First-principles data

Crystal & Space group & Functional & Formation energy [eV/atom] \\
\hline
CdBeTiPb$_{2}$ & No. 129 & PET-OMat-S (machine-learned potential) & 0.3 \\